Simulation summary

crystal; system; method; remark; ⁶⁷Zn quadrupolar coupling constant C_Q [MHz]
amorphous InGaZnO4 of low density (5.24 g/cm³); "Zn atom (bonded to 3 O; to 4 O without the defect; 2.60 Å from the defect) at interstitial H (charge -1; as a hydroxyl; nearest metals Ga at 2.3 Å, Zn at 2.6 Å, Ga at 2.7 Å, Ga at 3.0 Å and In at 3.6 Å)"; HSE06 on r2SCAN geometries; "such values missed their lab check; a learned potential made the glass; metals trap two of the electrons, and in HSE06 such forms are almost never as stable as charge +1"; 25.4